Calculated properties

r2SCAN meta-GGA predicts that Ba3RuFeO6 (R-3c) has a net spin moment of 0.55 μB per atom. RPBE predicts that PdNi<sub>5</sub>Sn<sub>2</sub> (Pmm2, #25) (on the lattice of PdAg5Sn2) has a net spin moment of 0.17 μB per atom. DFT (PBEsol) predicts that Li<sub>2</sub>CoMnO<sub>4</sub> (I-4m2, #119) has a net spin moment of 0.50 μB per atom. r2SCAN meta-GGA predicts that Sc<sub>2</sub>Ru<sub>3</sub>Fe<sub>3</sub>C<sub>2</sub> (P-4m2, #115) has a net spin moment of 0.62 μB per atom. DFT (PBEsol) gives FeSn<sub>2</sub> (P4/mmm, #123) a net spin moment of 0.54 μB per atom. r2SCAN meta-GGA gives TiBiO3 (Pm-3m) a net spin moment of 0.05 μB per atom. DFT (PBE) predicts that K2NiF4-type Sr<sub>2</sub>MnO<sub>4</sub> has a net spin moment of 0.00 μB per atom. DFT (PBEsol) predicts that WNb2Mo3Co7 (R3m) has a net spin moment of 0.13 μB per atom. DFT (PBEsol) gives NiPt (Pm-3m) (on the lattice of NiHg) a net spin moment of 0.55 μB per atom. In the lab, unstrained NiPt (disordered, Fm-3m) shows a saturation moment per atom of 0.25 μB (disordered, vibrating sample magnetometer). DFT (PBE) gives Sc6Cr16Au7 (Fm-3m) a net spin moment of 0.00 μB per atom. PBE+U predicts that MgEu<sub>2</sub>Ru<sub>2</sub> (P4/mbm, #127) has a net spin moment of 3.09 μB per atom. DFT (PBEsol) predicts that Co<sub>2</sub>Pt<sub>2</sub>GaGe (P-6m2, #187) (on the lattice of Co2Pt2SiGe) has a net spin moment of 0.27 μB per atom. DFT (PBEsol) gives Pb3SnRu2O9 (P4/mmm) (+4.5% biaxial strain in the (001) plane, other dimensions held) a net spin moment of 0.27 μB per atom. revPBE gives MnZn (Pm-3m) a net spin moment of 1.40 μB per atom. RPBE gives hexagonal Laves phase TiFe<sub>2</sub> (-2.4% biaxial strain in the (0001) plane) (remark: doubtful) a net spin moment of 0.89 μB per atom. optB88-vdW predicts that CoCO3 (R-3c) has a net spin moment of 0.00 μB per atom.